Computed values

formula & space group & case & theory & remark & result \\
\hline
InGaSe2 & R3m & +3% biaxial strain in the (0001) plane & PBE+D3(BJ) & without LO-TO splitting & top zone-centre optical mode 250 1/cm \\
Ti4NbN5 (titanium niobium nitride) & C2/m & (100) biaxial strain, ε = +2.25% & LAK & - & calculated band gap 0.0 eV \\
TiGeSiO6 & P2 & -2% uniaxial strain along [010] & DFT-r2SCAN & - & me* 3.17 mₑ \\
TeI & - & sheet & DFT-PBEsol & - & ionization potential 5.4 eV \\